DFT results

Crystal & Symmetry & System & Method & Remark & Result \\
\hline
BaTiPCl & R3m & on the lattice of BaHfPCl & PW91 & doubtful & D(E) averaged from about 0.2 eV below to about 0.2 eV above EF 0.609 states/eV per atom \\
Hf3Ta2S6Se4 & P3m1 & - & PBE+D3(BJ) & - & formation energy from the elements -1.3 eV atom⁻¹ \\